Simulation summary

LDA gives In4SbP3 [P-43m] (+1.6% biaxial strain in the (001) plane) a density of 5.136 g cm⁻³, an average nearest-neighbour interatomic distance of 2.587 Å, a shortest Sb–neighbor distance in the first coordination shell of 2.730 Å, a longest Sb bond length in the first coordination shell of 2.730 Å and an out-of-plane strain normal to (001) of -1.850 %.

r²SCAN gives Sr2HfSnO6 [P4/mbm] a density of 7.017 g cm⁻³, an average nearest-neighbour interatomic distance of 2.167 Å, an a of 5.723 Å and a lattice constant c of 8.215 Å.

rev-vdW-DF2 gives Ge2InGaTe5 [R3m] a density of 6.286 g cm⁻³, an average nearest-neighbour interatomic distance of 2.864 Å, an a of 4.161 Å, a lattice constant c of 51.14 Å and a ⟨dNN⟩ (In site, 6-fold coordination) of 2.989 Å.

PBE gives Pt4SiGe3 [R3] a density of 13.04 g cm⁻³, an average nearest-neighbour interatomic distance of 2.534 Å, an a of 7.240 Å, a lattice constant c of 8.634 Å and a ⟨dNN⟩ (Pt site, 13-fold coordination) of 2.999 Å.

PBEsol gives Mg6AuPd [P4/mmm] a density of 5.074 g cm⁻³, an average nearest-neighbour interatomic distance of 2.943 Å, an a of 4.184 Å, a lattice constant c of 8.398 Å and a ⟨dNN⟩ (Pd site, 12-fold coordination) of 2.945 Å.

r²SCAN gives GeV3C3Sn [Pmm2] a density of 5.421 g cm⁻³, an average nearest-neighbour interatomic distance of 2.030 Å, an a of 3.350 Å, a b-axis length of 6.843 Å, a lattice constant c of 5.081 Å and an average distance from the V site to its first coordination shell of 2.060 Å.

PBE gives MgLiSn [F-43m] a density of 3.751 g cm⁻³, an average nearest-neighbour interatomic distance of 2.783 Å, an a of 6.427 Å and a ⟨dNN⟩ (Li site, 8-fold coordination) of 2.783 Å.

r²SCAN gives fluorite-type PtSn2 a density of 10.52 g cm⁻³, an average nearest-neighbour interatomic distance of 2.810 Å, an a of 6.488 Å and a ⟨dNN⟩ (Sn site, 4-fold coordination) of 2.810 Å. Measurements on PtSn2 (Fm-3m) find a = 6.42 Å (cF12).